Computed values

DFT (r2SCAN) run on monoclinic Y3Au3Zn8 [No. 12] (remark: metallic, and in good metals electrons carry most of the heat) finished: bulk over shear modulus = 2.93, longitudinal sound speed = 3.99 km/s, transverse sound speed = 1.93 km/s, mean sound speed = 2.17 km/s, Debye temperature = 246 K, minimum lattice thermal conductivity = 0.63 W/(m K)
r2SCAN+rVV10 shifted to the HSE06 gap run on K2PtI2Br4 [I4/mmm] finished: refractive index at 589 nm (across c) = 2.47, refractive index at 589 nm (along c) = 3.06
DFT (r2SCAN) run on monoclinic SrIrSn2 [No. 11] finished: nearest neighbours (Ir–Sn) = 2.58 Å, nearest neighbours (Sr–Sn) = 3.51 Å
DFT (r2SCAN) run on monoclinic Mg4Ir2In5 [No. 10] finished: interband ε2 (3 eV) = 12, interband ε2 (5 eV) = 3.9
r2SCAN+SOC run on tetragonal CsLiHgSe2 [No. 119] finished: valence split off energy = 0.30 eV, valence spin splitting = 0.00 meV, valence spin splitting coefficient α = 0.07 eV Å, conduction spin splitting = 0.00 meV
DFT (r2SCAN) run on rhombohedral Mg3Zn7Al2 [No. 166] finished: states at the Fermi level = 0.24 per eV per atom
DFT (r2SCAN) run on Cu5Al2 [Cccm] finished: electrons per atom (filled shells, Cu 3d) = 9.7, band centre from the Fermi level (filled shells, Cu 3d) = -3.51 eV, electrons per atom (filled shells, Al 3p) = 2.6, band centre from the Fermi level (filled shells, Al 3p) = -3.84 eV
hybrid DFT (HSE06) run on monoclinic PtIn2Bi2Se2 [No. 12] finished: calculated band gap = 0.00 eV
DFT (r2SCAN) run on Cs2GaF5 [P4/mmm] finished: nearest neighbours (Ga–F) = 1.87 Å, nearest neighbours (Cs–F) = 3.10 Å
DFT (r2SCAN) run on tetragonal Sr2Pt4CuSb3 [No. 115] finished: width of hyperbolic range = 0.00 eV, mean interband ε2 from 800 to 2500 nm = 20
DFT (r2SCAN) run on cubic Cr4RuPt [No. 216] finished: shear modulus = 136 GPa, Young's modulus = 352 GPa, Poisson ratio = 0.29, density = 11.4 g/cm³, hydrostatic bulk modulus = 282 GPa, universal anisotropy index = 0.08
DFT (r2SCAN) run on tetragonal TiNbZn2 [No. 123] finished: colour CIELAB (L*) = 76, colour CIELAB (a*) = 0.00, colour CIELAB (b*) = -1, colour CIELAB (C*) = 1
r2SCAN+rVV10 run on monoclinic Sr6P3S [No. 14] finished: net moment = 0.10 μB/atom
DFT (r2SCAN) run on hexagonal Ba3Ga2Al3 [No. 194] finished: electrons per atom (filled shells, Al 3p) = 2.4, band centre from the Fermi level (filled shells, Al 3p) = -2.49 eV
DFT (r2SCAN) run on orthorhombic ZnScRhO4 [No. 74] finished: shear modulus = 60.2 GPa, Young's modulus = 163 GPa, Poisson ratio = 0.35, density = 5.81 g/cm³, hydrostatic bulk modulus = 178 GPa, universal anisotropy index = 0.27
DFT (r2SCAN) run on tetragonal ScMnRu2 [No. 123] finished: colour CIELAB (L*) = 77, colour CIELAB (a*) = 3, colour CIELAB (b*) = 1, colour CIELAB (C*) = 3